DFT results

TaTiRu2Rh2Co2 in Pmmm, +2.4% biaxial strain in the (001) plane / r2SCAN meta-GGA / N(E) within ~0.2 eV of EF: 0.958 states/eV per atom
Fe3Ge6HfMn3 in P2, uniaxial [100] strain of +1% / PET-OMat-S (machine-learned potential) / strain-induced change in total energy: 0.921 meV/atom / applied uniaxial stress (σ > 0 for tension): 2.158 GPa
Bi2Cu4LiP in P4/mmm / WC / formation enthalpy: 0.11 eV atom⁻¹
Ga2TeSe, sheet / DFT (PBE) (remark: doubtful) / EA: 3.97 eV
spinel copper(II) gallate in Fd-3m / DFT (PBEsol) / net spin moment: 0.14 μB per atom
CrI2P2W in P-6m2 / PET-OMat-S (machine-learned potential) (remark: doubtful: it includes the strain energy of another functional's geometry) / formation enthalpy: 0.39 eV atom⁻¹
HfO5W in Pm, under biaxial strain of -2% in the (010) plane / DFT (PBEsol) (remark: doubtful) / longest W–neighbour distance in the first coordination sphere: 2.013 angstrom
ordered Ga1.5Al0.5O3 in Cm, under biaxial strain of -0.75% in the (010) plane / GFN1-xTB (tight binding) / strain-induced change in total energy: 0.947 meV/atom / average in-plane normal stress (+ tensile, − compressive): -1.842 GPa
Ti3C2 in R3m, +3% biaxial strain in the (0001) plane / LAK / N(E) within ~0.2 eV of EF: 0.450 states/eV per atom / strain-induced change in total energy: 31.44 meV/atom / average in-plane normal stress (+ tensile, − compressive): 12.43 GPa
Mo3W4 in Fmm2, under biaxial strain of -1.5% in the (001) plane, other dimensions fixed / DFT (PBEsol) / N(E) within ~0.2 eV of EF: 0.534 states/eV per atom / strain-induced change in total energy: 16.55 meV/atom / average in-plane normal stress (+ tensile, − compressive): -11.52 GPa
Hf2N4TiV in Cmmm / DFT (PBEsol) / V/N: 10.3 Å^3/atom
CGe2Si2Ta in P3m1, at the lattice parameters of PbSi2CGe2 / DFT (PBEsol) / mean nearest-neighbour (NN) spacing: 2.274 angstrom / mean Ta-site bond distance (CN = 10): 3.015 angstrom
B3PAsSb in P3m1 / DFT (PBEsol) / bulk modulus B0: 133 GPa
AlGaInP3 in P3m1, under +3.6% shear between [1-100] and [0001] / GLLB-SC / electron effective mass m*: 0.14 m_e
germanium selenide, 2D form / WC / EA: 3.44 eV
AlAsBiGa in R3m, under biaxial strain of +1% in the (11-20) plane / PET-OMAD-S (machine-learned potential) / strain-induced change in total energy: 1.617 meV/atom / average in-plane normal stress (+ tensile, − compressive): 0.923 GPa
B2 CaHg / MS2 (remark: doubtful: it includes the strain energy of another functional's geometry) / formation enthalpy: -0.59 eV atom⁻¹ [experiment: formation enthalpy = -114 kJ/mol (298 K, Knudsen effusion mass spectrometry)]
AsGa3Sb2 in P3m1 / PET-MAD-S 1.6 (machine-learned potential) / V/N: 26.9 Å^3/atom
O1-NiO2 in P-3m1, -1% biaxial strain in the (0001) plane / PBE+D3(BJ) / relative change in the (0001) interplanar spacing: 0.895 %
Ag4InMg3 in R-3m, under biaxial strain of +1% in the (0001) plane, other dimensions fixed / SevenNet-l3i5 (machine-learned potential) / strain-induced change in total energy: 1.719 meV/atom / average in-plane normal stress (+ tensile, − compressive): 1.392 GPa
Mo4Ag in Fmmm, -1.5% uniaxial strain along [010] / DFT (PBE) / N(E) within ~0.2 eV of EF: 0.646 states/eV per atom / strain-induced change in total energy: 2.592 meV/atom / applied uniaxial stress (σ > 0 for tension): -3.400 GPa
GeSi2N4 in Pm, +1% uniaxial strain along [010] / DFT (PBE) / longest Ge–neighbour distance in the first coordination sphere: 1.866 angstrom / mean ε_trans: -0.185 %
C2NbSi in P6_3mc / SevenNet-0 (machine-learned potential) / V/N: 12.3 Å^3/atom
InN3ScY in Imm2, under +3.6% shear between [001] and [100] / DFT (PBEsol) / lowest zone-centre optic mode frequency (negative when imaginary): 113.5 1/cm / average ε∞: 9.502 / polarization-averaged long-wavelength refractive index: 3.083
SnSiC2 in R3m, on the lattice of PbSiC2 / PET-OMat-S (machine-learned potential) / lowest zone-centre optic mode frequency (negative when imaginary): 175.0 1/cm
Al2Cu in P-3m1, uniaxial [1-100] strain of +1% / EAM (force field) (remark: doubtful: it relaxed to a cell whose proportions differ from the given one's by over 8%) / strain-induced change in total energy: 0.485 meV/atom / applied uniaxial stress (σ > 0 for tension): 1.105 GPa
ordered Ga0.5Al0.5N in R3m / DFT (PBE) (remark: doubtful: it includes the strain energy of another functional's geometry) / formation enthalpy: -0.19 eV atom⁻¹
rutile MoO2 in P42/mnm / DFT-LDA / net spin moment: 0.43 μB per atom
Ba2O9SrTi3 in P3m1 / MACE-MPA-0+D3(BJ) (machine-learned potential) / formation enthalpy: -3.34 eV atom⁻¹
P3Rb2 in Fmmm, at the lattice parameters of Rb2As3 / DFT (PBE) / mean nearest-neighbour (NN) spacing: 2.780 angstrom / mean P-site bond distance (CN = 2): 2.187 angstrom
Ge8Lu4Pd in Pmm2, 5 GPa / DFT (PBEsol) / longest Pd–neighbour distance in the first coordination sphere: 2.492 angstrom / change in cell volume: -4.910 %
L10 PtZn, 3 GPa / DFT (PBE) (remark: without LO-TO splitting) / ω_max(Γ): 199 1/cm